DFT results

trigonal CN2O2Sm2 (P-3m1), point defect S_N by r2SCAN with HSE06 band edges (remark: further charges may be stable) → 0–0 transition energy for hole capture starting from charge state 0 2.92 eV, structural relaxation energy after a defect of charge 0 captures a hole 1.87 eV, avg. phonon energy (h⁺ capture at q = 0) 68 meV, S (Huang–Rhys, lower bound) for h⁺ capture at q = 0 27.4, classical activation energy for non-radiative capture of a hole by the defect with charge 0 0.15 eV, photoluminescence peak energy for radiative recombination of a valence-band hole with the defect in charge state 0 1.05 eV
monoclinic ScO2 (scandium dioxide) (C2/m), point defect Cl_O, on the 4i (0.4, 0, 0.55) site by r2SCAN with HSE06 band edges → 0–0 transition energy for hole capture starting from charge state 0 2.73 eV, structural relaxation energy after a defect of charge 0 captures a hole 1.62 eV, avg. phonon energy (h⁺ capture at q = 0) 42 meV, S (Huang–Rhys, lower bound) for h⁺ capture at q = 0 38.3, classical activation energy for non-radiative capture of a hole by the defect with charge 0 0.19 eV, photoluminescence peak energy for radiative recombination of a valence-band hole with the defect in charge state 0 1.11 eV
monoclinic Cl7FMn3 (Cm) by r2SCAN+U+rVV10 → exfoliation energy (E_exf) 12.5 meV/Å^2, layer exfoliation energy (ΔE_exf) 48 meV per atom, vacuum level shift ΔE_vac across the layer 0.19 eV, single-layer total magnetization 13 μB per formula unit
ZnBeTe2 (Pmn21), Ho on Zn's site by HSE06 hybrid DFT (remark: 4f levels left out) → (+/-) charge transition level above the VBM 2.03 eV, (+/-) charge transition level below the CBM 0.60 eV, (-/2-) charge transition level above the VBM 2.56 eV, (-/2-) charge transition level below the CBM 0.06 eV
cubic BaGaPt (P213), (100)-oriented surface, Pt termination above BaGa by r2SCAN meta-GGA → work function φ 2.9 eV
AlSbP (P fraction 0.255) (F-43m), random substitutional alloy by r2SCAN+rVV10 → mean first-shell distance R for Al–Sb pairs 2.65 Å, mean first-shell distance R for Al–P pairs 2.42 Å
monoclinic S4SeSr5 (C2/m), point defect Cl_S, 4i site at (0.4, 0, 0.1), under the growth conditions most favorable for the defect by r2SCAN+rVV10 with HSE06 band edges (remark: further charges may be stable) → formation energy (charge +1, Fermi level at VBM) -3.04 eV, formation energy (charge 0, Fermi level at VBM) 0.19 eV
cubic IrMgPdSn (F-43m), (111)-oriented surface, a half layer of Pd termination above Sn by r2SCAN meta-GGA → work function φ 4.4 eV
CeAu4Cd2 (I4/mmm), (100) surface, ending in half a plane of CeCd2 over 2 Au by r2SCAN meta-GGA → site-projected magnetic moment of the outermost Ce atoms 1.14 μ_B
tetragonal barium dioxide, point defect N_O by r2SCAN with HSE06 band edges → (+/0) charge transition level above the VBM 1.30 eV, (+/0) charge transition level below the CBM 2.51 eV, (0/-) charge transition level above the VBM 2.68 eV, (0/-) charge transition level below the CBM 1.14 eV
corundum-type diindium trisulfide, point defect Sn_In, growth conditions giving the lowest defect formation energy by r2SCAN with HSE06 band edges → formation energy (charge +1, Fermi level at VBM) -1.27 eV, formation energy (charge 0, Fermi level at VBM) 0.12 eV
C26H20N4O18Tb2 (P-1), (1-10) surface, ending in H (out of C2H2O) over H, O (out of CO), H (out of CH), H (out of HO), O (out of HO), C (out of CH), C (out of CO), O, C2HO (out of C2H2O) and C by r2SCAN+rVV10 → surface energy σ 0.3 J/m^2
orthorhombic disilicon dinitride oxide, Cl interstitial migration, q = -1 by RPA+ on r2SCAN's orbitals (remark: this method missed its lab check) → migration energy along the [0 0 1] direction 0.62 eV
Sr3AlP3 (Cmce), P on Al's site by r2SCAN+rVV10 with HSE06 band edges (remark: further charges may be stable) → (2+/0) charge transition level above the VBM 0.94 eV, (2+/0) charge transition level below the CBM 0.86 eV, (0/-) charge transition level above the VBM 1.63 eV, (0/-) charge transition level below the CBM 0.17 eV
tetragonal CdCu4S8Sn2Zn (P-42m), point defect Al_Zn by DD-RSH-CAM → (+/0) charge transition level above the VBM 1.52 eV, (+/0) charge transition level below the CBM 0.01 eV
monoclinic C2CsO2 (C2/m), (100)-oriented surface, Cs termination above 2 O, from the bulk band edges by HSE06 hybrid DFT → E_vac − E_VBM 4.6 eV
monoclinic Dy2O2(SO4) (dysprosium oxysulfate) (C2/c), (20-1)-oriented surface, 2 O termination above O, from the bulk band edges by r2SCAN meta-GGA (remark: 4f levels left out) → E_vac − E_VBM 7.1 eV
hexagonal Al6CoSi2 (P-62m), (0001)-oriented surface, Al3Si2 termination above CoAl3 and, on the other side, CoAl3 termination above Al3Si2 by r2SCAN meta-GGA → mean E_surf 1.41 J/m^2, azimuthally averaged mean surface stress (tensile > 0) 0.5 N/m
CdZnSe (Cd fraction 0.364) (P63mc), random substitutional alloy by r2SCAN+rVV10 → V/N 24 Å³ per atom
ZrP2S6 (P42/m), N on S's site, site 8k at 0.21 0.31 0.18, in the growth that favours it most by r2SCAN with HSE06 band edges (remark: further charges may be stable) → defect formation energy with E_F halfway between the VBM and CBM 1.67 eV
monoclinic zirconium(IV) oxide (P21/c), Sr_Zr–Sr_Zr by r2SCAN meta-GGA (remark: the host may rearrange around Sr_Zr–Sr_Zr(0); the host may rearrange around Sr_Zr–Sr_Zr(-2)) → (0/2-) charge transition level above the VBM 0.71 eV
monoclinic C12H8Ca2O6 (P21/c), (011)-oriented surface, HO (out of CHO) termination above H (out of CH), Ca, O, HO, H and O and, on the other side, HO termination above H, CH, C (out of CH), C (out of CHO) and H2O by r2SCAN+rVV10 → mean E_surf 0.41 J/m^2, occupied surface-state level above the bulk VBM 0.34 eV, azimuthally averaged mean surface stress (tensile > 0) 0.0 N/m
Li3SbO4 (P2/c), F on O's site, site 4g at 0.26 0.14 0.02, in the growth that favours it most by r2SCAN with HSE06 band edges → formation energy (charge +1, Fermi level at VBM) -2.32 eV, formation energy (charge 0, Fermi level at VBM) 1.89 eV, formation energy (charge -1, Fermi level at VBM) 5.59 eV
cubic O6ScY3 (Ia-3), point defect Mg_Sc, growth conditions giving the lowest defect formation energy by r2SCAN with HSE06 band edges → defect formation energy with E_F halfway between the VBM and CBM 0.39 eV